DFT results

r2SCAN+U gives NiTcO$_{3}$ [P$\bar{3}$1c] a mass density of 6.58 g cm⁻³ and an energy relative to competing phases of 79 meV per atom.

r2SCAN+rVV10 gives Si$_{2}$O$_{3}$(OH)$_{2}$·2H$_{2}$O [Cc] a mass density of 1.61 g cm⁻³ and an atomisation energy per atom of 4.74 eV per atom.

DFT-r2SCAN gives BaAgSF [P4/nmm] a mass density of 5.83 g cm⁻³, an energy relative to competing phases of -36 meV per atom and an atomisation energy per atom of 4.46 eV per atom.

DFT-r2SCAN gives Tc$_{3}$Al [P4/mmm] a mass density of 9.48 g cm⁻³, an energy relative to competing phases of 129 meV per atom, an atomisation energy per atom of 5.81 eV per atom and a DOS at the Fermi level of 0.71 per eV per atom.

DFT-r2SCAN gives PbBiO$_{2}$F [P4/nmm] a mass density of 8.43 g cm⁻³, an energy relative to competing phases of 73 meV per atom and an atomisation energy per atom of 3.90 eV per atom.

DFT-PBE predicts that BaLa$_{2}$FeO$_{5}$ [I4/mcm] has a mass density of 6.51 g cm⁻³, an atomisation energy per atom of 6.10 eV per atom and a DOS at the Fermi level of 0.28 per eV per atom.

DFT-r2SCAN gives double perovskite Ba$_{2}$YUO$_{6}$ a mass density of 6.93 g cm⁻³, an energy relative to competing phases of 23 meV per atom and an atomisation energy per atom of 6.62 eV per atom.

DFT-PBEsol predicts that Ra$_{2}$SrWO$_{6}$ [I4/m] has a mass density of 8.48 g cm⁻³.

DFT-r2SCAN gives AgTaB$_{2}$O$_{6}$ [Pmn2$_{1}$] a mass density of 5.05 g cm⁻³, an energy relative to competing phases of 46 meV per atom and an atomisation energy per atom of 6.41 eV per atom.

DFT-r2SCAN predicts that CaMg$_{2}$N$_{2}$ [P$\bar{3}$m1] has a mass density of 2.97 g cm⁻³ and an atomisation energy per atom of 4.00 eV per atom.

r2SCAN+rVV10 gives Tl4SnSBr4 [Pm] a mass density of 6.79 g cm⁻³ and an atomisation energy per atom of 2.99 eV per atom.

r2SCAN+rVV10 predicts that AgAl2Te3I [Cm] has a mass density of 4.86 g cm⁻³, an energy relative to competing phases of 22 meV per atom and an atomisation energy per atom of 3.29 eV per atom.